[DFT-HSE06] diamond cubic Si, complex of a substitutional Au dopant and interstitial O, charge 0, spin 1/2, about Cs symmetry, nucleus: Si with 4 Si at 2.33 to 2.36 Å, 4.72 Å from the atom with the most spin, mean of 2 alike (remark: the isotropic part lacks core polarization): isotropic ²⁹Si hyperfine coupling a = -9.97 MHz, axial ²⁹Si hyperfine coupling b (A∥ = a + 2b) = -2.43 MHz